First-principles data

amorphous mixed oxide of indium, gallium and zinc in the atomic proportions 1:1:2, O atom (bonded to 1 In, 1 Ga and 1 Zn; 2.73 Å from the defect) at interstitial H (charge +1; as a hydroxyl; nearest metals Zn at 2.2 Å, Zn at 2.5 Å, In at 2.6 Å, In at 2.8 Å and In at 2.8 Å) by HSE06 on r2SCAN geometries (remark: such values missed their lab check; a learned potential made the glass) -> C_Q(¹⁷O) 4.41 MHz
amorphous mixed oxide of indium, gallium and zinc in the atomic proportions 4:2:3, O atom (of a hydroxyl; neighbours In at 2.17 Å (which has 5 O), In at 2.32 Å (6 O), In at 2.43 Å (5 O); H at 0.977 Å; 0.98 Å from the defect) at an O vacancy holding two H (charge +2; as one H on metal and a hydroxyl; the missing O was bonded to 3 In; nearest metals In at 2.1 Å, In at 2.5 Å, Zn at 2.8 Å, In at 2.9 Å and Zn at 3.4 Å) by HSE06 on r2SCAN geometries (remark: such values missed their lab check; a learned potential made the glass) -> C_Q(¹⁷O) -5.79 MHz, EFG asymmetry parameter η 0.69
amorphous InGaZnO4 generated with a cooling rate of 3 K/ps, O atom (bonded to 2 In, 1 Ga and 1 Zn; 3.08 Å from the defect) at an O vacancy holding one H (charge +1; as H on metal; the missing O was bonded to 1 In, 1 Ga and 1 Zn; nearest metals In at 1.7 Å, Ga at 2.1 Å, Zn at 2.2 Å, Zn at 2.8 Å and Ga at 3.0 Å) by HSE06 on r2SCAN geometries (remark: such values missed their lab check; a learned potential made the glass) -> C_Q(¹⁷O) -1.96 MHz
In2O3 in the amorphous phase, O atom (bonded to 4 In at 2.13 to 2.29 Å), defect-free, quenched sample 3 by r2SCAN with semicore states (remark: such values missed their lab check; a learned potential made the glass) -> C_Q(¹⁷O) -2.08 MHz
amorphous mixed oxide of indium, gallium and zinc in the atomic proportions 1:3:2, O atom (bonded to 3 Ga; 2.74 Å from the defect) at an O vacancy holding one H (charge -1; as H on metal; the missing O was bonded to 1 In and 3 Ga; nearest metals Ga at 1.8 Å, Ga at 2.2 Å, In at 2.2 Å, Ga at 2.4 Å and Ga at 3.0 Å) by LAK on r2SCAN geometries (remark: such values missed their lab check; a learned potential made the glass; metals trap two of the electrons, and in HSE06 such forms are almost never as stable as charge +1; includes a lasting rearrangement of the glass) -> C_Q(¹⁷O) 5.68 MHz
amorphous oxide of Ga and Zn in the atomic ratio 5:1, O atom (bonded to 1 Ga and 2 Zn; 3.20 Å from the defect) at interstitial H (charge +1; as a hydroxyl; nearest metals Zn at 2.4 Å, Ga at 2.6 Å, Ga at 2.6 Å, Zn at 2.8 Å and Zn at 2.8 Å) by LAK on r2SCAN geometries (remark: such values missed their lab check; a learned potential made the glass) -> C_Q(¹⁷O) 4.93 MHz
amorphous In-Ga-Zn oxide (In:Ga:Zn = 4:1:1), O atom (neighbours Ga at 1.86 Å (which has 4 O), Ga at 1.99 Å (4 O), In at 2.05 Å (4 O); 2.4 Å from the defect) at an O vacancy holding two H (charge 0; as two H on metals; the missing O was bonded to 3 In and 1 Ga; nearest metals In at 2.2 Å, In at 2.2 Å, In at 2.2 Å, Ga at 2.3 Å and In at 3.1 Å) by LAK on r2SCAN geometries (remark: such values missed their lab check; a learned potential made the glass) -> C_Q(¹⁷O) 4.02 MHz, EFG asymmetry parameter η 0.29
amorphous mixed oxide of indium, gallium and zinc in the atomic proportions 3:2:1, O atom (bonded to 2 In and 1 Zn; 2.92 Å from the defect) at an O vacancy holding one H (charge +1; as H on metal; the missing O was bonded to 3 In and 1 Ga; nearest metals Ga at 2.1 Å, In at 2.2 Å, In at 2.3 Å, In at 2.6 Å and Zn at 3.6 Å) by HSE06 on r2SCAN geometries (remark: such values missed their lab check; a learned potential made the glass) -> C_Q(¹⁷O) 5.97 MHz
amorphous mixed oxide of indium, gallium and zinc in the atomic proportions 5:1:6, O atom (bonded to 1 In and 3 Zn; 3.99 Å from the defect) at interstitial H (charge -1; as a hydroxyl; nearest metals Zn at 2.5 Å, In at 2.6 Å, In at 2.6 Å, Ga at 2.7 Å and Zn at 2.9 Å) by LAK on r2SCAN geometries (remark: such values missed their lab check; a learned potential made the glass; it may ionize in a larger cell; metals trap two of the electrons, and in HSE06 such forms are almost never as stable as charge +1) -> C_Q(¹⁷O) -1.95 MHz
amorphous mixed oxide of indium, gallium and zinc in the atomic proportions 1:3:6, O atom (bonded to 4 Zn at 1.90 to 2.03 Å), defect-free, quenched sample 4 by r2SCAN with semicore states (remark: such values missed their lab check; a learned potential made the glass) -> C_Q(¹⁷O) -2.45 MHz
amorphous oxide of In and Ga in the atomic ratio 1:1, O atom (bonded to 2 In and 1 Ga at 1.84 to 2.20 Å), defect-free, quenched sample 3 by r²SCAN (remark: such values missed their lab check; a learned potential made the glass) -> C_Q(¹⁷O) 4.87 MHz, EFG asymmetry parameter η 0.32
amorphous In-Zn oxide (In:Zn = 1:1), O atom (neighbours In at 2.03 Å (which has 5 O), In at 2.07 Å (6 O), In at 2.14 Å (6 O); 3.11 Å from the defect) at an O vacancy holding one H (charge +1; as H on metal; the missing O was bonded to 3 In and 1 Zn; nearest metals In at 2.0 Å, In at 2.3 Å, In at 2.5 Å, Zn at 2.6 Å and Zn at 2.6 Å) by HSE06 on r2SCAN geometries (remark: such values missed their lab check; a learned potential made the glass) -> C_Q(¹⁷O) 5.63 MHz, EFG asymmetry parameter η 0.53
amorphous mixed oxide of indium, gallium and zinc in the atomic proportions 2:1:1, O atom (bonded to 1 In, 1 Ga and 1 Zn; 3.55 Å from the defect) at an O vacancy (charge +2; the missing O was bonded to 2 In and 2 Zn; nearest metals Zn at 2.2 Å, Zn at 2.4 Å, In at 2.5 Å, In at 2.7 Å and Ga at 2.9 Å) by LAK on r2SCAN geometries (remark: such values missed their lab check; a learned potential made the glass; includes a lasting rearrangement of the glass) -> C_Q(¹⁷O) 5.16 MHz
amorphous oxide of In and Zn in the atomic ratio 1:3, O atom (bonded to 1 In and 3 Zn; 3.91 Å from the defect) at interstitial H (charge -1; as H on metal; nearest metals Zn at 1.8 Å, Zn at 1.9 Å, In at 2.1 Å, Zn at 2.9 Å and Zn at 3.0 Å) by HSE06 on r2SCAN geometries (remark: such values missed their lab check; a learned potential made the glass; usually not the lowest form at this charge) -> C_Q(¹⁷O) 3.68 MHz
amorphous oxide of In and Ga in the atomic ratio 3:1, O atom (bonded to 3 In and 1 Ga; 2.98 Å from the defect) at an O vacancy (charge +2; the missing O was bonded to 1 In and 2 Ga; nearest metals Ga at 2.0 Å, Ga at 2.1 Å, In at 2.2 Å, Ga at 3.2 Å and In at 3.2 Å) by HSE06 on r2SCAN geometries (remark: such values missed their lab check; a learned potential made the glass) -> C_Q(¹⁷O) 2.69 MHz
amorphous In-Ga-Zn oxide (In:Ga:Zn = 10:1:1), O atom (bonded to 3 In at 2.06 to 2.15 Å), defect-free, quenched sample 2 by r²SCAN (remark: such values missed their lab check; a learned potential made the glass) -> C_Q(¹⁷O) 5.02 MHz, EFG asymmetry parameter η 0.73
amorphous In-Ga-Zn oxide (In:Ga:Zn = 2:1:2), O atom (bonded to 1 In, 1 Ga and 1 Zn; 3.58 Å from the defect) at interstitial H (charge -1; as H on metal; nearest metals Ga at 1.6 Å, Ga at 2.1 Å, Zn at 2.9 Å, Ga at 3.2 Å and Ga at 3.2 Å) by r²SCAN (remark: such values missed their lab check; a learned potential made the glass; usually not the lowest form at this charge) -> C_Q(¹⁷O) 4.60 MHz, EFG asymmetry parameter η 0.36
amorphous oxide of Ga and Zn in the atomic ratio 2:1, O atom (bonded to 2 Ga and 1 Zn; 2.70 Å from the defect) at an O vacancy holding two H (charge +2; as one H on metal and a hydroxyl; the missing O was bonded to 3 Ga; nearest metals Ga at 1.6 Å, Ga at 2.0 Å, Ga at 2.7 Å, Ga at 3.4 Å and Ga at 3.4 Å) by LAK on r2SCAN geometries (remark: such values missed their lab check; a learned potential made the glass; includes a lasting rearrangement of the glass) -> C_Q(¹⁷O) 4.89 MHz
amorphous mixed oxide of indium, gallium and zinc in the atomic proportions 5:1:3, O atom (bonded to 4 Zn; 3.06 Å from the defect) at an O vacancy (charge 0; the missing O was bonded to 2 In and 2 Zn; nearest metals Zn at 1.7 Å, Zn at 1.8 Å, In at 2.4 Å, In at 2.7 Å and Zn at 2.7 Å) by r²SCAN (remark: such values missed their lab check; a learned potential made the glass) -> C_Q(¹⁷O) 2.59 MHz, EFG asymmetry parameter η 0.69
amorphous mixed oxide of indium, gallium and zinc in the atomic proportions 2:2:1, O atom (bonded to 1 Ga and 2 Zn; 3.85 Å from the defect) at interstitial H (charge +1; as a hydroxyl; nearest metals Zn at 2.3 Å, Zn at 2.5 Å, In at 2.7 Å, Ga at 2.9 Å and Ga at 3.0 Å) by LAK on r2SCAN geometries (remark: such values missed their lab check; a learned potential made the glass; includes a lasting rearrangement of the glass) -> C_Q(¹⁷O) 2.48 MHz
amorphous mixed oxide of indium, gallium and zinc in the atomic proportions 1:4:1, O atom (bonded to 2 Ga and 1 Zn; 2.93 Å from the defect) at an O vacancy holding two H (charge 0; as two H on metals; the missing O was bonded to 3 Ga; nearest metals Ga at 1.8 Å, Ga at 2.0 Å, Ga at 2.4 Å, Ga at 2.8 Å and Zn at 3.2 Å) by LAK on r2SCAN geometries (remark: such values missed their lab check; a learned potential made the glass) -> C_Q(¹⁷O) 4.06 MHz
amorphous mixed oxide of indium, gallium and zinc in the atomic proportions 2:3:1, O atom (bonded to 2 Ga and 1 Zn; 3.95 Å from the defect) at interstitial H (charge -1; as H on metal; nearest metals Ga at 1.6 Å, Zn at 1.7 Å, Ga at 2.5 Å, Ga at 3.0 Å and In at 3.0 Å) by LAK on r2SCAN geometries (remark: such values missed their lab check; a learned potential made the glass; usually not the lowest form at this charge; includes a lasting rearrangement of the glass) -> C_Q(¹⁷O) 5.36 MHz
amorphous mixed oxide of indium, gallium and zinc in the atomic proportions 1:2:1, O atom (bonded to 1 In, 1 Ga and 1 Zn; 3.96 Å from the defect) at an O vacancy (charge 0; the missing O was bonded to 3 Ga; nearest metals Ga at 1.6 Å, Ga at 1.6 Å, Ga at 2.4 Å, Ga at 3.2 Å and Zn at 3.4 Å) by LAK on r2SCAN geometries (remark: such values missed their lab check; a learned potential made the glass) -> C_Q(¹⁷O) 5.20 MHz
amorphous mixed oxide of indium, gallium and zinc in the atomic proportions 1:1:4, O atom (bonded to 2 In and 2 Zn; 3.51 Å from the defect) at an O vacancy (charge +2; the missing O was bonded to 2 In, 1 Ga and 1 Zn; nearest metals In at 1.9 Å, Zn at 2.0 Å, Ga at 2.4 Å, In at 2.6 Å and Zn at 3.2 Å) by HSE06 on r2SCAN geometries (remark: such values missed their lab check; a learned potential made the glass) -> C_Q(¹⁷O) 2.98 MHz